According to vdW-DF2, cubic HfPdCuGa (space group F4̄3m) has a ΔHf of -0.4 eV/atom.

At the r²SCAN level, tetragonal BaAl₂Te₄ (space group P4/nbm) shows a ΔHf of -1.1 eV/atom.

According to GGA-PBEsol, monoclinic ordered PbS₀.₈Se₀.₂ (space group C2/m) has a ΔHf of -0.6 eV/atom.

At the HSE level, Sc3GaAlN5 (space group I4mm) shows a ΔHf of -1.4 eV/atom.

According to PET-OMat-S (machine-learned potential), orthorhombic SrAl₂S₂Se₂ (space group Cccm) has a ΔHf of -1.4 eV/atom.

At the GGA-PBEsol level, monoclinic Rb₂ThSnS₄ (space group P2/m) shows a ΔHf of -1.4 eV/atom.

According to HSE, hexagonal LaCd₅ (space group P6/mmm) has a ΔHf of -0.3 eV/atom.

At the LDA level, Li2MgCl2Br2 (space group Cmmm) (remark: doubtful: it includes the strain energy of another functional's geometry) shows a ΔHf of -1.9 eV/atom.

At the r2SCAN+SOC level, orthorhombic BaLaAuS₃ (space group Cmcm) (remark: doubtful: it includes the strain energy of another functional's geometry) shows a ΔHf of -1.9 eV/atom.

At the r2SCAN-L level, cubic Mg₂AuRh (space group Fm3̄m) shows a ΔHf of -0.5 eV/atom.

At the r²SCAN level, hexagonal SrMgAl₄ (space group P6/mmm) shows a ΔHf of -0.2 eV/atom.

According to mBEEF, cubic LiScAgAl (space group F4̄3m) has a ΔHf of -0.4 eV/atom.

According to HSE, orthorhombic ordered Al₀.₂₅In₀.₇₅O (space group Amm2) has a ΔHf of -1.6 eV/atom.

According to r²SCAN, monoclinic In₂Ga₂P₂SbAs (space group P2) has a ΔHf of -0.3 eV/atom.

At the r²SCAN level, cubic AuCu₄Ag (space group F4̄3m) shows a ΔHf of 0.0 eV/atom.

At the HSE level, Cs3Cl2Br (space group P-3m1) shows a ΔHf of -2.0 eV/atom.